* HfZrN₂ (space group Pmmn): PET-OMat-S (machine-learned potential) bulk modulus K 244 GPa
* InGa₂V₃C₃Ge₃, atomically thin sheet: WC (remark: doubtful: it includes the strain energy of another functional's geometry) mixing energy relative to isostructural InVCGe and GaVCGe sheets -9.604 meV per atom
* cesium tetrabromogallate (100) (space group Pnma), 12.2 Å thick: HSE06 electron affinity χ 2.77 eV
* Hf2ZrTiSe8 (space group P2), sheet, 2 layers: rev-vdW-DF2 electron affinity χ 5.46 eV
* BeZn₃Se₄ (112̄0) (space group R3m), 7.8 Å thick: HSE06 avg. NN distance rNN 2.328 Å, film thickness t from the outermost nuclear positions 6.452 Å, closest atom–atom distance 2.156 Å
* Cs₂IrClBr₅ (100) (space group I4mm), 3.7 Å thick: LDA (remark: doubtful: it includes the strain energy of another functional's geometry) surface energy γ 0.21 J/m2
* PbFCl-type gadolinium oxide chloride (100), 9.7 Å thick: PBEsol net magnetic moment μ 2.33 μB per atom
* Ti₆In₂N (111) (space group Fm3̄m), 19.1 Å thick: r2SCAN E_vac − EF 4.53 eV
* CaY₂InN (space group P4/mmm): r²SCAN+SOC formation enthalpy -1.13 eV/atom
* CsLi₂H₆N₃ (space group Cmcm), Ge on the N site (5-fold site), 1 out of 12: vdW-DF (remark: doubtful: it includes the strain energy of another functional's geometry) ΔE_sub 2.38 eV
* Ca₃Ir₂Si₄ (space group C2/m), neutral Ir-on-Ca antisite defect (15-fold site), 27 atoms per supercell: r2SCAN DOS within ~0.4 eV of EF 0.365 states/eV per atom
* Zr₄Ti₃N₇ (space group P1̄), neutral Ti-on-Zr antisite defect (site 1 of 2), 28 atoms per supercell: HSE06 DOS within ~0.4 eV of EF 0.329 states/eV per atom
* CaSn₂Bi₂ (space group R3̄m): HSE06 DOS within ~0.2 eV of EF 0.061 states/eV per atom
* VMoRu (space group P4/nmm), Cr on the vanadium site, 1 out of 8: SevenNet-l3i5 (machine-learned potential) (remark: doubtful: it relaxed to a cell whose proportions differ from the given one's by over 8%) ΔE_sub 0.47 eV
* CaInO₂Cl (space group C2/m), neutral missing Cl atom, 30 atoms per supercell: HSE06 computed largest spacing between adjacent energy levels near the Fermi level 3.791 eV, computed energy gap between occupied and unoccupied states 0.000 eV
* Hf₃Zr₆N (space group Cmc2₁): r2SCAN DOS within ~0.4 eV of EF 0.735 states/eV per atom